Calculated properties

Calculations on a neutral germanium-on-vanadium antisite defect (site 2 of 3) in trigonal TiV$_3$C$_2$Ge$_2$ (P3m1) (32 atoms/cell) with DFT (r2SCAN) yield a mean outward shift of the defect site's first shell of neighbours of 0.021 Å and a largest shift of a host atom of 0.076 Å. Calculations on the (100) surface plane of tetragonal CrCu$_8$ (I4/mmm) (7.6 Å slab) with hybrid DFT (HSE06) (remark: doubtful: it includes the strain energy of another functional's geometry) yield a surface energy of 1.55 J/m2.